DFT results

compound & system & method & remark & result \\
\hline
•N≡Ga3 dangling bond with an added F, near the interface of Al2O3 on GaN(0001) & at a depth of 1.3 Å in GaN, measured from interface 2 between its N face (000-1) and Al2O3 & TASK & one site in one model; a lower structure may be missing; the passivant doesn't stay bonded at the defect; the defect moves or rebonds away from this site; its depth differs with its charge; the same calculation in HSE06 missed its lab check & Fermi level position above the GaN VBM where the stable charge state changes between -1 and -2 1.49 eV \\
O vacancy with added Cl near the interface of SiO2 on the polar faces of GaN & GaN(0001)/a-SiO2, Ga face, interface 1, distance 0.7 Å into a-SiO2 & HISS & one site in one model; includes a wider rearrangement of the stack; the same calculation in HSE06 missed its lab check & Fermi level position above the GaN VBM where the stable charge state changes between +1 and -1 3.25 eV \\